DFT results

orthorhombic ZnSiN2 in Pna21, -1.5% uniaxial strain along [100] by DFT-PBEsol (remark: without LO-TO splitting) → highest optical phonon frequency at Γ 928 cm⁻¹